compound, symmetry, system, functional, remark, surface energy [J/m2]
(010) Cu₂HgSiS₃Se surface, Cm, film 15.5 angstroms in thickness, PET-OMat-S (machine-learned potential), -, 0.36
(112̄0) ordered InTe₀.₅Se₀.₅ surface, R3̄m, film 4.2 angstroms in thickness, GAM, -, 0.13
(0001) Ag₄In surface, R3̄m, film 11.7 angstroms in thickness, mBEEF, doubtful: it includes the strain energy of another functional's geometry, 0.75
(001) scheelite-type KTcO₄ surface, I4₁/a, film 9.4 angstroms in thickness, SevenNet-l3i5 (machine-learned potential), -, 0.15
(100) MgZrRh surface, Pnma, film 11.1 angstroms in thickness, r²SCAN+SOC, doubtful: it includes the strain energy of another functional's geometry, 1.85
Pb2SnSTe2, P3m1, "(11-20) surface, 8.8 Å film", PET-OMat-S (machine-learned potential), -, 0.16
LaY4, R-3m, "(10-11) surface, 9.2 Å film", HSE06, doubtful: it includes the strain energy of another functional's geometry, 1.02
(110) CrAl₄ surface, I4/m, film 9.1 angstroms in thickness, r²SCAN+SOC, doubtful: it includes the strain energy of another functional's geometry, 1.49
(001) Ti₂Mo surface, I4/mmm, film 14.1 angstroms in thickness, LDA, doubtful: it includes the strain energy of another functional's geometry, 1.70
ZrCr6Ge6, P6/mmm, "(10-11) surface, 3.8 Å film", r²SCAN+rVV10, doubtful: it includes the strain energy of another functional's geometry, 1.80
MgRh2Zn2, P4/mbm, "(100) surface, 13.8 Å film", r2SCAN, -, 1.62
(110) CrFeSb₄ surface, P2/m, film 5.5 angstroms in thickness, PBEsol+SOC, doubtful: it includes the strain energy of another functional's geometry, 0.57
(112̄0) LaRuCo₂ surface, R3m, film 6.2 angstroms in thickness, r²SCAN+rVV10, doubtful: it includes the strain energy of another functional's geometry, 1.85
Sc2AsTe, R-3m, "(11-20) surface, 13.8 Å film", HSE06, doubtful: it includes the strain energy of another functional's geometry, 1.07
(100) BaCoSi surface, P4/nmm, film 5.8 angstroms in thickness, MACE-MPA-0 (machine-learned potential), -, 0.77
(010) ScTeSe surface, Cmcm, film 14.5 angstroms in thickness, MACE-MPA-0 (machine-learned potential), -, 0.41
(100) RbBa₂TaO₅ surface, Immm, film 6.1 angstroms in thickness, HSE06, -, 0.75
(001) Pd₆NiIn₅ surface, Immm, film 12.9 angstroms in thickness, LDA, doubtful: it includes the strain energy of another functional's geometry, 1.12
(100) Sr₂CuO₂ClBr surface, I4mm, film 7.9 angstroms in thickness, HSE06, doubtful: it includes the strain energy of another functional's geometry, 0.73
(112̄0) A-Gd₂O₃ surface, -, film 5.6 angstroms in thickness, PET-OMat-S+D3(BJ) (machine-learned potential), -, 1.66
(110) PdTl₂F₆ surface, Fm3̄m, film 9.0 angstroms in thickness, SevenNet-0 (machine-learned potential), -, 0.13
(110) PdAuSn surface, I4mm, film 12.5 angstroms in thickness, HSE12s, doubtful: it includes the strain energy of another functional's geometry, 0.50
(112̄0) TlCrOsO₆ surface, P312, film 10.2 angstroms in thickness, PBEsol, -, 0.10
(100) PbS₂ surface, Pnnm, film 10.8 angstroms in thickness, HISS, doubtful: it includes the strain energy of another functional's geometry, 0.34